* monoclinic ZrO2 (No. 14), As at the O position (As(O)), lowest formation energy configuration for each q: DD-r2SCAN (remark: not checked against measurements) Ω_rel for q = -1 with EF at the valence-band maximum 5.4 Å^3, defect relaxation volume in charge state -1 at EF = E_CBM 5.1 Å^3, strain derivative of the defect formation energy, dE_f/dε, for biaxial tension in the (001) plane, q = -1, EF at the VBM -395 meV/%, strain derivative of the defect formation energy under uniaxial tension along [100], charge state -1, Fermi level at the VBM -49 meV/%